Simulation summary

Calculations on C on Si's site next to C on Si's site in β-Si3N4 (P63/m) (net spin 1 μB at charge -1 and 0 μB at charge -2, in a metastable form at charge -1) with HISS + one-dimensional multiphonon theory with HSE06 coupling (remark: one charge is never the lowest (negative U); from an extrapolated curve; near or past the s-wave limit, so it only shows fast capture; such values missed their lab check badly, and real capture can be far faster) yield a direct multiphonon hole capture cross-section at 300 K, charge state -2 of 2.5e-14 cm².
With r2SCAN + one-dimensional multiphonon theory with HSE06 coupling, we obtain for a defect pair of a Zr substitutional on Ga and a Ga vacancy (ZrGa–VGa) in β-gallium sesquioxide (Ga sites with 4 O at avg. 1.84 Å and 6 O at avg. 2.00 Å, spin moment 1 μB for charge -1 and 0 μB for charge -2, metastable state at charges -1 and -2) (remark: one charge is never the lowest (negative U); the host also self-traps holes; other routes probably dominate; near or past the s-wave limit, so it only shows fast capture; such values missed their lab check badly, and real capture can be far faster) a direct multiphonon hole capture cross-section at 300 K, charge state -2 of 1.7e-14 cm².